DFT results

formula & symmetry & system & functional & result \\
\hline
In2S3 & R-3m & +2% uniaxial strain along [1-100] & PBE+D3(BJ) & elastic strain energy 2.424 meV/atom; axial stress under uniaxial loading (tensile positive) 1.757 GPa \\
gamma-CuBr & F4̄3m & +2% (111) biaxial strain & PET-MAD-S 1.6 (machine-learned potential) & elastic strain energy 4.381 meV/atom; mean in-plane stress (negative in compression) 1.518 GPa \\
ScBi2SbTe6 & R3m & +2.4% biaxial strain in the (0001) plane & PET-MAD-S 1.6+D3(BJ) (machine-learned potential) & elastic strain energy 7.262 meV/atom; mean in-plane stress (negative in compression) 1.430 GPa \\
YAgCs₂Cl₆ & Fm3̄m & -2% (001) biaxial strain & LDA & elastic strain energy 5.179 meV/atom; mean in-plane stress (negative in compression) -1.577 GPa \\
GaIn₃O₆ & R3 & -2% (0001) biaxial strain & PET-OMAD-S (machine-learned potential) & elastic strain energy 9.446 meV/atom; mean in-plane stress (negative in compression) -6.523 GPa \\
MoSeTe & R3m & shear strain of +6.75% between the [11̄00] and [112̄0] directions & PET-OMat-S+D3(BJ) (machine-learned potential) & elastic strain energy 16.90 meV/atom; stress in shear 3.635 GPa \\
SnSiO4 & Cmmm & +0.5% uniaxial strain along [001] & PET-OMat-S (machine-learned potential) & elastic strain energy 0.272 meV/atom; axial stress under uniaxial loading (tensile positive) 1.677 GPa \\
Al₂Ga₂SbAs₃ & Amm2 & uniaxial strain ε = +1.5% along [010] & PBEsol & elastic strain energy 1.651 meV/atom; axial stress under uniaxial loading (tensile positive) 1.448 GPa \\